Simulation summary

With r2SCAN meta-GGA, we obtain for AlN (P63mc) (wurtzite structure, in shear on (11-22) along [11-2-3], other stresses relaxed) (remark: on a k-mesh that may miss the band edges) a calculated band gap at 0% shear strain of 4.93 eV, a calculated band gap at 1.4% shear strain of 4.89 eV, a calculated band gap at 3.5% shear strain of 4.80 eV, a calculated band gap at 7% shear strain of 4.63 eV, a calculated band gap at 10.5% shear strain of 4.44 eV and a calculated band gap at 12.2% shear strain of 4.34 eV.
With HSE06 on r²SCAN geometries, we obtain for elemental silicon (Fd-3m, No. 227) (under uniaxial tension along [210], all other stress components relaxed) (remark: on a coarse k-mesh that may miss the band edges) a band gap at the r2SCAN maximum stress of 0.00 eV.